First-principles data

According to hybrid DFT (HSE06), Ru(C) in 4H-SiC (P6_3mc) (4H polytype, quasi-cubic (k) C site, neutral) (remark: from a small supercell, whose images affect the defect strongly; rough, as it relaxed to another structure than r2SCAN's; that move may be an artifact of one k-point) has a Ru-Si bond length (3 nearest Si atoms) of 2.19 angstrom, a harmonic ruthenium–silicon stretch constant for the 3 closest silicon atoms of 15.6 eV/Å², a separation between ruthenium and its 4th closest neighboring silicon atom of 2.21 angstrom and a spring constant along the line from ruthenium to the 4th closest silicon atom of 13.9 eV/Å².